formula; symmetry; theory; total magnetic moment per atom [μB/atom]
Al₄InTl₃Na₄K₄F₂₄; P4̄3m; r2SCAN+rVV10; 0.00
copper hafnium iodide Cu₂HfI₆; C2/m; r2SCAN+D4; 0.00
ReMo₂Ca₂TlO₁₂; C2/c; DFT-r2SCAN; 0.00
NaTlF4; P63mc; r2SCAN+rVV10; 0.00